Calculated properties

Within mBEEF, hexagonal W3P2N (space group P-62c) (remark: doubtful: the cell and its end members may not have kept one structure) is found to have an energy of mixing from WN and WP in the P-6m2 structure of 250.3 meV/atom.